{"formula": "delafossite copper aluminum oxide", "sg": "#166", "case": "uniaxial ε_[0001] = +2%, ε_⊥ = 0", "xc": "DFT-r2SCAN", "strain energy per atom [meV atom⁻¹]": 6.871, "σ (uniaxial, tension positive) [GPa]": 11.27}
{"formula": "molybdenum dinitride (MoN2)", "sg": "#194", "case": "uniaxial ε_[11-20] = +2.4%, ε_⊥ = 0", "xc": "DFT-r2SCAN", "strain energy per atom [meV atom⁻¹]": 8.380, "σ (uniaxial, tension positive) [GPa]": 11.96}